Simulation summary

## Na₃Cl₂Br (P6̄m2), -1.5% biaxial strain in the (0001) plane
PBE+D3(BJ) results
theoretical minimum direct energy gap: 3.964 eV

## gold vanadium oxide (AuVO₂) (Ama2)
PBE+U results
volume: 13.0 A^3/atom

## dirubidium trisulfide (Rb₂S₃) (Cmc2₁), +1% biaxial strain in the (100) plane, other dimensions held
DFT-PBE results
average distance from each atom to its closest neighbor: 2.596 Å
minimum first-shell distance around Rb: 3.289 Å
d_max from Rb to its first coordination shell: 3.878 Å

## ordered Sn₀.₅Si₀.₅O₂ (P2₁/c), +1% uniaxial strain along [100]
DFT (LDA) results
electron band mass: 0.30 m_e

## Ag2CuSb (Pmm2)
SevenNet-l3i5 (machine-learned potential) results
enthalpy of formation: 0.08 eV/atom

## BaScO₂I (Cmcm)
SevenNet-0 (machine-learned potential) results
enthalpy of formation: -2.77 eV/atom

## tantalum(V) oxide (Ta₂O₅) (Pmmn), -1.5% biaxial strain in the (100) plane
DFT-PBE results
lattice constant a: 3.913 Å
b-axis length: 12.93 Å
cell length c: 3.847 Å
mass density: 7.541 g/cm3
average distance from each atom to its closest neighbor: 1.940 Å
minimum first-shell distance around Ta: 1.903 Å
experimental value: unstrained Ta2O5 (phase not stated): density 8.2 g/cm³ (printed as specific gravity)

## MgScGaSnN₄ (Pm), +2.4% biaxial strain in the (100) plane
DFT (r2SCAN) results
theoretical minimum direct energy gap: 1.565 eV

## ZnAl₂SiO₆ (P3̄m1), at 3 GPa
DFT (LDA) results
theoretical minimum direct energy gap: 0.698 eV

## InGaPAs (P3m1), -2.4% biaxial strain in the (0001) plane
DFT-PBEsol results
volume: 23.1 A^3/atom

## ordered Ga₀.₅In₁.₅O₃ (R3)
MACE-MPA-0 (machine-learned potential) results
volume: 12.3 A^3/atom

## BN (P-6m2)
vdW-DF results
remark: doubtful
directional harmonic mean hole mass ⟨1/m_h*⟩⁻¹: 0.992 m_e

## B20 ruthenium monosilicide
DFT-PBE results
remark: doubtful: the gap is so narrow that the bands may be inverted
directional harmonic mean hole mass ⟨1/m_h*⟩⁻¹: 1.411 m_e

## GaS, sheet
PBEsol+D3 results
average in-plane Young's modulus of the sheet: 83.15 N/m

## hafnium zirconium tungsten fluoride (HfZr₂WF₁₂) (R3̄m)
DFT (LDA) results
theoretical E_gap: 0.00 eV

## K2CuF4 (Fmmm)
DFT-PBEsol results
remark: not the ground state
mass density: 3.423 g/cm3
average distance from each atom to its closest neighbor: 2.173 Å
lattice constant a: 5.737 Å
b-axis length: 5.737 Å
cell length c: 12.84 Å
⟨d_NN⟩ (Cu site, 6-fold coordination): 2.013 Å
experimental value: K2CuF4 (phase not stated): density 3.29 g/cm³

## niobium silver silicide (NbAgSi₂) (P4/nmm)
PET-OMAD-S (machine-learned potential) results
single-crystal elastic constant C44: 72.77 GPa

## Ti₂HfCN₂ (Immm)
DFT-PBEsol results
volume: 10.3 A^3/atom

## K2NaScF6 (P4/mmm), P4/mmm order with 67% unlike pairs
DFT-PBE results
mass density: 2.688 g/cm3
average distance from each atom to its closest neighbor: 2.244 Å

## B1 silver(I) chloride, -1.5% biaxial strain in the (110) plane
GFN1-xTB (tight binding) results
strain energy: 1.518 meV per atom
mean in-plane stress (negative in compression): -0.762 GPa

## intermetallic Zr₂Ag (I4/mmm)
DFT (r2SCAN) results
near-Fermi-level density of states (DOS, window half-width ≈ 0.2 eV): 0.531 states/eV per atom
average Fermi velocity: 4.369 10⁵ m/s

## K2TaVO6 (Fm-3m), on the lattice of K2TaNbO6
PET-OMAD-S (machine-learned potential) results
longitudinal sound speed in the polycrystalline material: 6.678 km s⁻¹
transverse elastic wave velocity in the polycrystal: 3.912 km s⁻¹
elastic-constant Debye temperature T_D: 553.9 K

## NbW₂GeSi₅ (Cm)
PET-OMat-S (machine-learned potential) results
volume: 14.3 A^3/atom

## yttrium niobium copper silicide (YNbCu₂Si₄) (P4mm)
LAK results
theoretical E_gap: 0.00 eV